Simulation summary

DFT (PBEsol) gives CrPdP [P-62m] a net magnetization of 1.00 μB/atom.
DFT (r2SCAN) gives Y4NiO7 [C2/m] a net magnetization of 0.00 μB/atom.
DFT (r2SCAN) gives Li7Ag32InF40 [P-4] a net magnetization of 0.00 μB/atom.
DFT (PBEsol) predicts that Hf2Nb2C3As [P63/mmc] has a net magnetization of 0.00 μB/atom.
hybrid DFT (HSE06) predicts that CuGa2O4 [P4122] has a net magnetization of 0.00 μB/atom.
DFT (r2SCAN) predicts that Cu24Ge7Te [Imm2] has a net magnetization of 0.00 μB/atom.
DFT (r2SCAN) gives CdS [P63/mmc] a net magnetization of 0.00 μB/atom.
r2SCAN+rVV10 gives SrBi2O4 [P21/m] a net magnetization of 0.00 μB/atom.
HSEsol predicts that SrZn15SnGe15Sb32 [P-4] has a net magnetization of 0.00 μB/atom.
DFT (r2SCAN) gives TaWS [P4/nmm] a net magnetization of 0.00 μB/atom.
DFT (r2SCAN) predicts that MoAu2B4 [P-3m1] has a net magnetization of 0.00 μB/atom.
r2SCANh predicts that ZnNbF6 [R-3] (remark: the magnetic order is undecided) has a net magnetization of 0.00 μB/atom.
DFT (r2SCAN) gives Zn2In2N3 [P-3m1] a net magnetization of 0.00 μB/atom.
r2SCAN+rVV10 predicts that MgGaS2Cl [P-3m1] has a net magnetization of 0.00 μB/atom.
DFT (r2SCAN) predicts that PaPdIn5 [P4/mmm] has a net magnetization of 0.00 μB/atom.
r2SCAN+rVV10 gives Tl2Pb2Se3 [R-3m] a net magnetization of 0.00 μB/atom.
DFT (r2SCAN) predicts that Y3UGe3 [R3c] (remark: the magnetic order is undecided) has a net magnetization of 0.43 μB/atom.
DFT (r2SCAN) predicts that Sc6As5S [C2/m] has a net magnetization of 0.00 μB/atom.
DFT (r2SCAN) gives PdBi3 [P2/c] a net magnetization of 0.00 μB/atom.
DFT (r2SCAN) gives Mg3Ni2 [P4132] a net magnetization of 0.00 μB/atom.
r2SCAN+rVV10 predicts that ordered KW3Se1.5S1.5 [P-3] has a net magnetization of 0.00 μB/atom.
DFT (r2SCAN) gives K2Zn2PdO4 [P42/m] a net magnetization of 0.00 μB/atom.
DFT (r2SCAN) predicts that Ti3VO6 [R3] has a net magnetization of 0.10 μB/atom.
r2SCAN+rVV10 predicts that Ba2Ac2GeS3 [Pmma] has a net magnetization of 0.00 μB/atom.
DFT (r2SCAN) gives Ba2RhPd [Cm] a net magnetization of 0.00 μB/atom.
DFT (r2SCAN) gives BeAl2Si2O8 [I41/acd] a net magnetization of 0.00 μB/atom.
DFT (r2SCAN) gives Sc7O3N4 [R3m] a net magnetization of 0.00 μB/atom.
DFT (r2SCAN) predicts that CsLaCu4As4 [P4/mmm] has a net magnetization of 0.00 μB/atom.
DFT (r2SCAN) gives TlHfF7 [P21] a net magnetization of 0.00 μB/atom.
DFT (r2SCAN) predicts that Ti3Fe3Al2 [R-3m] has a net magnetization of 0.43 μB/atom.
DFT (r2SCAN) predicts that Zr6Cu3P8 [P-6m2] has a net magnetization of 0.00 μB/atom.
r2SCAN+rVV10 gives Rb2C14Te3 [P1] a net magnetization of 0.00 μB/atom.